Computed values

Sr2Zn5Ga3 (space group P-4m2) was studied in r2SCAN, where its average net Bader charge per Sr atom equals 1.36 e, its average net Bader charge per Zn atom equals -0.29 e and its average net Bader charge per Ga atom equals -0.42 e.
La2IrB10 (space group Pbam) was studied in r2SCAN, where its average net Bader charge per La atom equals 1.75 e, its average net Bader charge per Ir atom equals -0.58 e and its average net Bader charge per B atom equals -0.29 e.
Rh2IrIn3 (space group Cmmm) was studied in r2SCAN, where its average net Bader charge per Rh atom equals -0.66 e, its average net Bader charge per Ir atom equals -0.99 e and its average net Bader charge per In atom equals 0.77 e.
MgCO3·3H2O nesquehonite was studied in r2SCAN+rVV10, where its average net Bader charge per Mg atom equals 1.78 e, its average net Bader charge per H atom equals 0.64 e, its average net Bader charge per C atom equals 2.38 e and its average net Bader charge per O atom equals -1.33 e.
Ca2RhIn6 (space group P-3m1) was studied in r2SCAN, where its average net Bader charge per Ca atom equals 1.37 e, its average net Bader charge per Rh atom equals -1.01 e and its average net Bader charge per In atom equals -0.29 e.
Within r2SCAN+U, V6O11F (space group Pm) is found to have an average net Bader charge per V atom of 2.20 e, an average net Bader charge per O atom of -1.13 e and an average net Bader charge per F atom of -0.76 e.
Within r2SCAN, Cs3CaHg2F9 (space group P-3m1) is found to have an average net Bader charge per Cs atom of 0.92 e, an average net Bader charge per Ca atom of 1.66 e, an average net Bader charge per Hg atom of 1.31 e and an average net Bader charge per F atom of -0.78 e.
YAu2Ga4 (space group Pnma) was studied in r2SCAN, where its average net Bader charge per Y atom equals 1.68 e, its average net Bader charge per Au atom equals -1.32 e and its average net Bader charge per Ga atom equals 0.24 e.
Within r2SCAN+U, Rb5Ce2Br12 (space group C2/m) is found to have an average net Bader charge per Rb atom of 0.87 e, an average net Bader charge per Ce atom of 2.09 e and an average net Bader charge per Br atom of -0.71 e.
Zr2CuAl8 (space group P4/mmm) was studied in r2SCAN, where its average net Bader charge per Zr atom equals 0.85 e, its average net Bader charge per Cu atom equals -2.89 e and its average net Bader charge per Al atom equals 0.15 e.
Y4PtAsSe2 (space group P2/m) was studied in r2SCAN, where its average net Bader charge per Y atom equals 1.79 e, its average net Bader charge per Pt atom equals -2.23 e, its average net Bader charge per As atom equals -1.92 e and its average net Bader charge per Se atom equals -1.51 e.
Ba3RuO7 (space group P4/mbm) was studied in r2SCAN, where its average net Bader charge per Ba atom equals 1.61 e, its average net Bader charge per Ru atom equals 2.47 e and its average net Bader charge per O atom equals -1.04 e.
LiNpNSe (space group R-3m) was studied in r2SCAN, where its average net Bader charge per Li atom equals 0.87 e, its average net Bader charge per Np atom equals 2.11 e, its average net Bader charge per N atom equals -1.55 e and its average net Bader charge per Se atom equals -1.43 e.
K4Au2BiAs (space group Amm2) was studied in r2SCAN+rVV10, where its average net Bader charge per K atom equals 0.75 e, its average net Bader charge per Au atom equals -0.63 e, its average net Bader charge per Bi atom equals -0.82 e and its average net Bader charge per As atom equals -0.93 e.
BaCrTe3 (space group Pbcm) was studied in r2SCAN+rVV10, where its average net Bader charge per Ba atom equals 1.36 e, its average net Bader charge per Cr atom equals 0.98 e and its average net Bader charge per Te atom equals -0.78 e.
Within r2SCAN, Zr10GeBi6 (space group P-31m) is found to have an average net Bader charge per Zr atom of 1.06 e, an average net Bader charge per Ge atom of -1.69 e and an average net Bader charge per Bi atom of -1.49 e.
Na5AmNbP4 (space group Cc) was studied in r2SCAN, where its average net Bader charge per Na atom equals 0.82 e, its average net Bader charge per Am atom equals 1.28 e, its average net Bader charge per Nb atom equals 1.36 e and its average net Bader charge per P atom equals -1.69 e.
AcPd4Al (space group Cmmm) was studied in r2SCAN, where its average net Bader charge per Ac atom equals 1.76 e, its average net Bader charge per Pd atom equals -0.85 e and its average net Bader charge per Al atom equals 1.63 e.
C11H20N2O4 (space group P-1) was studied in r2SCAN+rVV10, where its average net Bader charge per C atom equals 0.49 e, its average net Bader charge per H atom equals 0.06 e, its average net Bader charge per O atom equals -1.13 e and its average net Bader charge per N atom equals -1.07 e.
Within r2SCAN, Na5YMo4O16 (space group I4_1/a) is found to have an average net Bader charge per Na atom of 0.90 e, an average net Bader charge per Y atom of 2.34 e, an average net Bader charge per Mo atom of 2.73 e and an average net Bader charge per O atom of -1.11 e.
Within r2SCAN, Ag2ZnF5 (space group Cmcm) is found to have an average net Bader charge per Ag atom of 1.04 e, an average net Bader charge per Zn atom of 1.51 e and an average net Bader charge per F atom of -0.72 e.
W2RhIr (space group Pmm2) was studied in r2SCAN, where its average net Bader charge per W atom equals 0.81 e, its average net Bader charge per Rh atom equals -0.64 e and its average net Bader charge per Ir atom equals -0.98 e.
Sr2MoO5 (space group C2/m) was studied in r2SCAN, where its average net Bader charge per Sr atom equals 1.61 e, its average net Bader charge per Mo atom equals 2.69 e and its average net Bader charge per O atom equals -1.18 e.
MgNiSn2 (space group Cmmm) was studied in r2SCAN, where its average net Bader charge per Mg atom equals 1.48 e, its average net Bader charge per Ni atom equals -1.21 e and its average net Bader charge per Sn atom equals -0.14 e.